Formula & Symmetry & System & Method & Result \\
\hline
CaLa2Si2S2 & R-3m & (10-14) surface & r²SCAN & surface energy γ 0.71 J m⁻² \\
α-NF$_{3}$ & - & - & r2SCAN+rVV10 & V/N 12.9 Å^3/atom \\
BaB4O7 & Pnma & - & r²SCAN & incompressibility 174 GPa \\
BaZr$_{2}$N$_{3}$ & P$\bar{3}$m1 & - & r²SCAN & mean interband contribution to Im ε between 800 and 2500 nm 9.5; ⟨σ$_{abs}$⟩/V over the 700–1350 nm band for a small sphere in H₂O 24.4 μm² per μm³; ⟨σ$_{abs}$⟩/V over the 400–700 nm band for a small sphere in H₂O 7.8 μm² per μm³ \\